Calculated properties

O_i near the SiO2/Si-strained Si0.75Ge0.25(001) interface, 3.7 Å into the amorphous SiO2 from interface 2, bonded to 1 O + 1 Si at charge 0, bonded to 2 Si at charge -2
functional: HSE
remark: one site in one model; the defect moves or rebonds away from this site; its depth differs with its charge; this method missed its lab check
-1/-2 CTL relative to the Si0.75Ge0.25 VBM: 0.56 eV
energy from the -1/-2 defect transition level up to the Si0.75Ge0.25 CBM: 0.35 eV
-1/-2 CTL referenced to the VBM of amorphous SiO2: 4.73 eV
EC − Et (-1/-2, a-SiO2): 2.74 eV

germanium vacancy near the interface of HfO2/SiO2 on Si0.75Ge0.25(001) coherently strained to Si, 7.3 Å into the Si0.75Ge0.25 from interface 4, the lower (001) face of Si0.75Ge0.25 against SiO2, at a site bonded to 1 Ge + 3 Si
functional: HSE
remark: one site in one model; the defect moves or rebonds away from this site; not converged with the cell's size; this method missed its lab check
-1/-2 CTL relative to the Si0.75Ge0.25 VBM: 0.59 eV
energy from the -1/-2 defect transition level up to the Si0.75Ge0.25 CBM: 0.32 eV
-1/-2 CTL referenced to the VBM of amorphous HfO2: 4.06 eV
EC − Et (-1/-2, a-HfO2): 1.49 eV
-1/-2 CTL referenced to the VBM of amorphous SiO2: 4.63 eV
EC − Et (-1/-2, a-SiO2): 2.84 eV